First-principles data

a-SiO2 with 4.1 F/nm², reaction Si* + F* + SiCl4(g) → SiCl* + SiFCl3(g) at a top Si atom (originally bonded to 3 O and 1 F), 1.45 nm² supercell by r2SCAN+rVV10 (remark: not checked against measurements; one patch of a glass that a learned potential made) → energy change on ligand uptake 0.03 eV